At the linear response in r²SCAN level, ditungsten boride (No. 87) shows an electron-phonon coupling constant λ (r2SCAN) of 0.69.